Crystal, Symmetry, System, Theory, Enthalpy of formation [eV/atom]
monoclinic LaBiZnO4, "P2_1/c, monoclinic", no spin, r2SCAN+rVV10, -2.25